DFT results

Calculations on TaNbCo4B4 [Cmmm] with PET-OMat-S (machine-learned potential) yield an E_f of -0.54 eV per atom.

Calculations on BiLu2PO6 [R3m] with r2SCAN meta-GGA yield an E_f of -2.63 eV per atom.

Calculations on MgNbIrNi intermetallic [F-43m] with r2SCAN meta-GGA yield an E_f of -0.37 eV per atom.

With PET-MAD-S 1.6 (machine-learned potential), we obtain for Ta2WTi3 intermetallic [Amm2] an E_f of 0.02 eV per atom.

Calculations on potassium sodium hydride (KNa2H3) [Immm] with MACE-MPA-0 (machine-learned potential) yield an E_f of -0.23 eV per atom.

With BEEF-vdW, we obtain for vanadium(IV) selenide [P6_3mc] an E_f of -0.66 eV per atom.

With PET-OMat-S (machine-learned potential), we obtain for RuAuSn4 intermetallic [P4/mmm] an E_f of -0.14 eV per atom.

Calculations on divanadium nitride [Pnnm] with revTPSS (remark: doubtful: it includes the strain energy of another functional's geometry) yield an E_f of -0.98 eV per atom. When V2N (P-31m) is measured, the formation enthalpy is -264.5 kJ/mol (298 K).

Calculations on Mg2PtAg [P4/mmm] with HSE06 hybrid DFT yield an E_f of -0.61 eV per atom.

Calculations on Cu2Br3Cl [Pm] with r2SCAN+D3(BJ) (remark: doubtful) yield an E_f of -0.62 eV per atom.

Calculations on InB5P6 [R3] with DFT-LDA yield an E_f of -0.19 eV per atom.

Calculations on Mg2SnO4 [P-3m1] with DFT (PBEsol) yield an E_f of -2.14 eV per atom.